{"formula": "Hf5In4Zn", "sg": "P4/mmm", "xc": "r2SCAN", "interband part of Im ε(ω) at a photon energy of 3 eV": 16, "interband part of Im ε(ω) at a photon energy of 5 eV": 11}
{"formula": "ReTiW", "sg": "Cmcm", "xc": "r2SCAN", "interband part of Im ε(ω) at a photon energy of 0.5 eV": 28, "interband part of Im ε(ω) at a photon energy of 0.75 eV": 21, "interband part of Im ε(ω) at a photon energy of 1 eV": 24, "interband part of Im ε(ω) at a photon energy of 1.25 eV": 26, "interband part of Im ε(ω) at a photon energy of 1.5 eV": 27, "interband part of Im ε(ω) at a photon energy of 2 eV": 31}
{"formula": "Ag4Al3Mg", "sg": "C2/m", "xc": "r2SCAN", "interband part of Im ε(ω) at a photon energy of 0.5 eV": 51, "interband part of Im ε(ω) at a photon energy of 0.75 eV": 42, "interband part of Im ε(ω) at a photon energy of 1 eV": 48, "interband part of Im ε(ω) at a photon energy of 1.25 eV": 40, "interband part of Im ε(ω) at a photon energy of 1.5 eV": 35, "interband part of Im ε(ω) at a photon energy of 2 eV": 30}
{"formula": "AgSbSe2", "sg": "R-3m", "xc": "r2SCAN", "interband part of Im ε(ω) at a photon energy of 0.5 eV": 0.00, "interband part of Im ε(ω) at a photon energy of 0.75 eV": 0.82, "interband part of Im ε(ω) at a photon energy of 1 eV": 1.9, "interband part of Im ε(ω) at a photon energy of 1.25 eV": 14, "interband part of Im ε(ω) at a photon energy of 1.5 eV": 11, "interband part of Im ε(ω) at a photon energy of 2 eV": 42}
{"formula": "NiAuSn2", "sg": "Pmmn", "xc": "r2SCAN", "interband part of Im ε(ω) at a photon energy of 3 eV": 12, "interband part of Im ε(ω) at a photon energy of 5 eV": 6.0}
{"formula": "GePt2Si2", "sg": "P21/m", "xc": "r2SCAN", "interband part of Im ε(ω) at a photon energy of 3 eV": 13, "interband part of Im ε(ω) at a photon energy of 5 eV": 9.6}
{"formula": "PtRh9W2", "sg": "P4/mmm", "xc": "r2SCAN", "interband part of Im ε(ω) at a photon energy of 3 eV": 26, "interband part of Im ε(ω) at a photon energy of 5 eV": 6.9}
{"formula": "YZnGa3", "sg": "C2", "xc": "r2SCAN", "interband part of Im ε(ω) at a photon energy of 0.5 eV": 81, "interband part of Im ε(ω) at a photon energy of 0.75 eV": 56, "interband part of Im ε(ω) at a photon energy of 1 eV": 41, "interband part of Im ε(ω) at a photon energy of 1.25 eV": 38, "interband part of Im ε(ω) at a photon energy of 1.5 eV": 37, "interband part of Im ε(ω) at a photon energy of 2 eV": 28}
{"formula": "AgAl3Ca2Ga4", "sg": "P-4m2", "xc": "r2SCAN", "interband part of Im ε(ω) at a photon energy of 3 eV": 20, "interband part of Im ε(ω) at a photon energy of 5 eV": 5.2}
{"formula": "CuZn3", "sg": "Pmmn", "xc": "r2SCAN", "interband part of Im ε(ω) at a photon energy of 0.5 eV": 13, "interband part of Im ε(ω) at a photon energy of 0.75 eV": 4.5, "interband part of Im ε(ω) at a photon energy of 1 eV": 2.5, "interband part of Im ε(ω) at a photon energy of 1.25 eV": 1.9, "interband part of Im ε(ω) at a photon energy of 1.5 eV": 3.1, "interband part of Im ε(ω) at a photon energy of 2 eV": 16}
{"formula": "Hf6RuSn2", "sg": "P-62m", "xc": "r2SCAN", "interband part of Im ε(ω) at a photon energy of 3 eV": 15, "interband part of Im ε(ω) at a photon energy of 5 eV": 11}
{"formula": "La3PtRh", "sg": "P21/m", "xc": "r2SCAN", "interband part of Im ε(ω) at a photon energy of 3 eV": 13, "interband part of Im ε(ω) at a photon energy of 5 eV": 8.4}
{"formula": "Mo12PtSi3", "sg": "Pmmm", "xc": "r2SCAN", "interband part of Im ε(ω) at a photon energy of 0.5 eV": 116, "interband part of Im ε(ω) at a photon energy of 0.75 eV": 68, "interband part of Im ε(ω) at a photon energy of 1 eV": 52, "interband part of Im ε(ω) at a photon energy of 1.25 eV": 45, "interband part of Im ε(ω) at a photon energy of 1.5 eV": 45, "interband part of Im ε(ω) at a photon energy of 2 eV": 36}
{"formula": "HfPdRhZn", "sg": "I-4m2", "xc": "r2SCAN", "interband part of Im ε(ω) at a photon energy of 3 eV": 13, "interband part of Im ε(ω) at a photon energy of 5 eV": 12}
{"formula": "AgGa2Mg3", "sg": "P4/mmm", "xc": "r2SCAN", "interband part of Im ε(ω) at a photon energy of 0.5 eV": 134, "interband part of Im ε(ω) at a photon energy of 0.75 eV": 74, "interband part of Im ε(ω) at a photon energy of 1 eV": 36, "interband part of Im ε(ω) at a photon energy of 1.25 eV": 16, "interband part of Im ε(ω) at a photon energy of 1.5 eV": 9.5, "interband part of Im ε(ω) at a photon energy of 2 eV": 7.4}
{"formula": "B6Ta2Ti3", "sg": "Cmmm", "xc": "r2SCAN", "interband part of Im ε(ω) at a photon energy of 3 eV": 15, "interband part of Im ε(ω) at a photon energy of 5 eV": 9.8}
{"formula": "AuSe3Y4", "sg": "Cmmm", "xc": "r2SCAN", "interband part of Im ε(ω) at a photon energy of 0.5 eV": 35, "interband part of Im ε(ω) at a photon energy of 0.75 eV": 30, "interband part of Im ε(ω) at a photon energy of 1 eV": 21, "interband part of Im ε(ω) at a photon energy of 1.25 eV": 13, "interband part of Im ε(ω) at a photon energy of 1.5 eV": 12, "interband part of Im ε(ω) at a photon energy of 2 eV": 8.2}
{"formula": "Ni9Si2Sn", "sg": "P4/mmm", "xc": "r2SCAN", "interband part of Im ε(ω) at a photon energy of 3 eV": 8.5, "interband part of Im ε(ω) at a photon energy of 5 eV": 8.4}
{"formula": "La8InAl2", "sg": "Immm", "xc": "r2SCAN", "interband part of Im ε(ω) at a photon energy of 3 eV": 10, "interband part of Im ε(ω) at a photon energy of 5 eV": 5.2}
{"formula": "C14 Laves phase Li2Ca", "sg": "P63/mmc", "xc": "r2SCAN", "interband part of Im ε(ω) at a photon energy of 3 eV": 0.72, "interband part of Im ε(ω) at a photon energy of 5 eV": 0.86}
{"formula": "Ca2HfN4Nb", "sg": "P2/m", "xc": "r2SCAN", "interband part of Im ε(ω) at a photon energy of 0.5 eV": 2.6, "interband part of Im ε(ω) at a photon energy of 0.75 eV": 0.86, "interband part of Im ε(ω) at a photon energy of 1 eV": 1.0, "interband part of Im ε(ω) at a photon energy of 1.25 eV": 2.0, "interband part of Im ε(ω) at a photon energy of 1.5 eV": 1.1, "interband part of Im ε(ω) at a photon energy of 2 eV": 0.70}
{"formula": "Ho3Ir", "sg": "Pnma", "xc": "r2SCAN", "interband part of Im ε(ω) at a photon energy of 0.5 eV": 75, "interband part of Im ε(ω) at a photon energy of 0.75 eV": 44, "interband part of Im ε(ω) at a photon energy of 1 eV": 35, "interband part of Im ε(ω) at a photon energy of 1.25 eV": 24, "interband part of Im ε(ω) at a photon energy of 1.5 eV": 20, "interband part of Im ε(ω) at a photon energy of 2 eV": 17}
{"formula": "Au5Sn", "sg": "Cmmm", "xc": "r2SCAN", "interband part of Im ε(ω) at a photon energy of 3 eV": 7.3, "interband part of Im ε(ω) at a photon energy of 5 eV": 5.5}
{"formula": "CaMg3Ir", "sg": "P21/m", "xc": "r2SCAN", "interband part of Im ε(ω) at a photon energy of 3 eV": 7.8, "interband part of Im ε(ω) at a photon energy of 5 eV": 3.2}